Within PBEsol, a Ga-on-Ge substitution (GaGe) in LaPd₂Ge₂ (space group I4/mmm, no. 139) (10% Ga substitution) is found to have a density of states within about 0.4 eV of the Fermi energy of 0.606 states/eV per atom.
An Au-on-Pd substitution (AuPd) in palladium diselenide (PdSe₂) (space group Pa-3, no. 205) (sublattice concentration 1/8) was studied in SevenNet-l3i5 (machine-learned potential), where its substitution energy equals 0.90 eV.
A (001) slab of vanadium(IV) oxide(R) (5.6 Å thin film) was studied in PBEsol, where its surface energy per unit area equals 1.24 J/m².
Within PBE, ordered Sn₀.₅Ge₀.₅ (100) (space group Fmmm, no. 69) (8.2 Å thin film) is found to have a calculated band gap of 0.00 eV.
The (110) surface of ZnTe (space group F-43m) (19.7 Å film) was studied in PET-MAD-S 1.6+D3(BJ) (machine-learned potential), where its surface energy per unit area equals 0.48 J/m². In experiments on it, the surface energy is 0.56 J/m² ((110) face, fracture energy, fracture experiments).
Within PBEsol, a (010)-oriented slab of PtNiSi₂ (thickness t ≈ 11 Å (ordered-cell indices)) is found to have an E_vac − EF of 4.93 eV.
TiSTe (space group P3m1) was studied in LDA, where its density of states within about 0.2 eV of the Fermi energy equals 0.448 states/eV per atom and its average vF equals 3.191 10⁵ m/s.
Within r2SCANh, P substituting for Se (site 2 of 3) in Hf2ZrSe6 (space group P-3m1) (16.7% P) (remark: doubtful: the moment doesn't fit the electron count, so bands are partly filled on this k-mesh) is found to have a calculated highest occupied to lowest unoccupied eigenvalue gap of 0.000 eV, a total magnetic moment per cell of 0.625 μB and a largest on-site spin moment of 0.199 μB.
Within LDA, the (11-20) surface of layered hexagonal AlN (space group P63/mmc) (5.0 Å film) is found to have an ionisation energy of 5.32 eV. In experiments on AlN (P63mc), the ionisation energy is 9.5 eV (air-exposed epitaxial film, unchanged after sputter and anneal, synchrotron ARUPS).
Within PBE, ordered RbCuCl₁.₅Br₁.₅ (space group Cm, no. 8) is found to have a density of states within about 0.4 eV of the Fermi energy of 0.626 states/eV per atom.
The (110) surface of LaGaSb2 (space group C2221) (12.8 Å film) was studied in PBEsol, where its average nearest-neighbour interatomic distance equals 2.847 angstrom, its film thickness measured between the outermost atomic centers equals 12.37 angstrom and its shortest nearest-neighbor distance equals 2.542 angstrom.
Sc3In2N5 (space group I4/mmm) was studied in PBEsol, where its lowest zone-center optical phonon frequency (negative if imaginary) equals 105.5 1/cm.
CaMn₂Pb₂ (100) (space group I4/mmm, no. 139) (9.0 Å thin film) was studied in PBE (remark: not the ground state), where its E_vac − EF equals 3.81 eV.
Within r2SCAN+rVV10, neutral S on the Se site (SSe) (next to 2 Ge and 1 Sn) in ordered Sn₀.₅Ge₀.₅S₀.₅Se₀.₅ (space group Pm, no. 6) (32-atom supercell, referenced to the pure elements) is found to have a formation energy of -0.19 eV.
Within PBEsol, SrCd₂PSb (11-20) (space group P3m1, no. 156) (6.8 Å thin film) is found to have a CBM depth below vacuum of 3.66 eV.
Within PBEsol, FeB-type YPt (space group Pnma, no. 62) is found to have a density of states within about 0.2 eV of the Fermi energy of 0.568 states/eV per atom.
Within PBE, FeCoPtNi (space group Pmmm, no. 47) (biaxially strained by -1% in the (001) plane (tetragonal {001})) is found to have a lattice parameter along the a axis of 3.606 angstrom, a cell parameter along the b axis of 3.627 angstrom and a c of 3.773 angstrom.
A Mg-on-In substitution (MgIn) (12-fold site) in ordered In₀.₆Ga₀.₄ (space group I4/mmm, no. 139) (sublattice concentration 1/15) was studied in LDA (remark: doubtful: it includes the strain energy of another functional's geometry), where its substitution energy equals -0.20 eV.
Within PET-OMat-S (machine-learned potential), tetragonal lanthanum carbide (001) (space group I4/mmm, no. 139) (9.8 Å thin film) is found to have a surface energy per unit area of 0.87 J/m².
The (100) surface of α-cristobalite-like CO2 (space group P41212) (10.2 Å film) was studied in PBE, where its calculated band gap equals 5.13 eV.
Within r2SCAN+D3(BJ), LiC (space group Immm, no. 71) is found to have an average high-frequency dielectric constant of 3.138 and an orientationally averaged refractive index in the long-wavelength limit of 1.772.
A neutral native N interstitial (Nᵢ) in ordered Ge₀.₅Si₂.₅N₄ (space group Pm, no. 6) (28-atom supercell, referenced to the pure elements) was studied in MACE-MPA-0+D3(BJ) (machine-learned potential), where its formation energy equals 4.27 eV.
Within r2SCAN, a F-on-O substitution (FO) (4-fold site) in lithium metagermanate (Li₂GeO₃) (space group Cmc2₁, no. 36) (sublattice concentration 1/18) is found to have a lattice parameter along the a axis of 9.683 angstrom, a cell parameter along the b axis of 5.447 angstrom, a c of 4.872 angstrom, a ⟨dNN⟩ (dopant site, 4-fold coordination) of 1.979 angstrom and a ΔV/V (per-atom volumes) of 1.389 %.
Within PBE, a two-dimensional structure of Ti₃Te₂SSe₃ (remark: doubtful) is found to have an E_vac − EF of 4.94 eV.